Crystal, Case, Functional, Remark, Harmonic wavenumber [cm-1]
OH-terminated α-cristobalite SiO2(101) with 4.9 single Si-OH groups per nm², "band of the Si-O stretch of OH bonded to Si (mixed with the bend of OH bonded to Si; motion of the slab's own bonds; one mode per cell) at the reacting site before the step O-MoCl3(OH)* + H2O → O-MoCl2(OH)2* + HCl (earlier: MoCl5 binds at O-H and loses Cl as HCl, then H2O replaces the grafted group's Cl with OH, releasing HCl), 1.6 nm² cell", r²SCAN+rVV10, such values missed their lab check in r2SCAN+rVV10, 915
pristine Si(100) in the p(2×2) asymmetric-dimer structure, "band of the bend of CH bonded to two C and Hf (mixed with the C-C stretch of CH bonded to two C and Hf; the 3rd highest in wavenumber of 6 such; one mode per cell) at the reacting site after the step HfCp(NMe2)3 → Hf(C5H5)(NMe2)2* + NMe2*, 1.2 nm² cell", PBEsol, the product may have lower forms, 1056